First-principles data

[transition-state theory on RPBE with r2SCAN+rVV10's prefactor] isolated Zn adatom at a close-packed step edge of Ir(100) (remark: the same calculation in r2SCAN+rVV10 missed its lab check on barriers): per-path rate constant for interlayer hopping down the step at 25 °C = 1.8 s⁻¹, per-path rate constant for interlayer hopping down the step at 100 °C = 570 s⁻¹, per-path rate constant for interlayer hopping down the step at 250 °C = 400000 s⁻¹, per-path rate constant for interlayer hopping down the step at 400 °C = 1.5e+07 s⁻¹